Computed values

Crystal; Symmetry; Case; Functional; Remark; Mean electron effective mass [electron masses]
SrAg2Te2; I4/mmm; -; HLE17; -; 0.15
rhombohedral Sb2SSe2; R3m; -; rVV10; doubtful: the gap is so narrow that the bands may be inverted; 0.37
tetragonal NaTaN2; I-42d; -; PBEsol; -; 0.72
hexagonal molybdenum ditelluride (MoTe2); P-6m2; 2D form, 1L; HISS+SOC; -; 0.36
monoclinic ordered TlBr0.8I0.2; C2/m; -; r2SCAN; doubtful; 0.32
monoclinic Ga2AlAsTe3; Cm; -; MGGAC; doubtful; 0.31
Ag4Cl2IBr; I-4; -; optPBE-vdW; -; 0.24
orthorhombic CsK2Br3; Immm; -; r²SCAN+D4; -; 0.39
FrCs2NbO4; I-42m; -; r2SCAN; -; 0.45
ZrGeSSe3; Cmc21; -; SG4; -; 0.47
monoclinic TlCl2Br; Cm; -; rVV10; -; 0.36
cubic MgCuP; F-43m; -; TASK; -; 0.41
monoclinic PbGeGa2F10; C2; -; PBEsol; -; 0.61
CaSb2F12; C2; -; HSE06+D3(BJ); -; 0.81
orthorhombic CaSn2S5; Pmmn; 2D form, 1L; rVV10; -; 0.31
rhombohedral AcFBrI; R3m; 2D form, 2-layer slab; HSEsol; -; 0.51
triclinic Pb6Te3SeBr4; P1; -; optPBE-vdW; -; 0.28
monoclinic Rb2BaCd2S4; C2/m; -; PBEsol; -; 0.28
orthorhombic antimony thiophosphate (SbPS4); C222_1; -; PBEsol; -; 0.49
PbZnSeTe; P3m1; -; SOGGA; -; 0.23
hexagonal ordered GaTe0.5Se0.5; P6_3mc; 2D form, 1L; HSE06+D3; -; 0.16
orthorhombic Y3Sc2InN6; Pmm2; -; EV93; doubtful; 0.27
orthorhombic Sn2InSbSe5; Cmc2_1; -; rVV10; -; 0.26
K2SBr5Cl; I4mm; -; r2SCAN; -; 0.37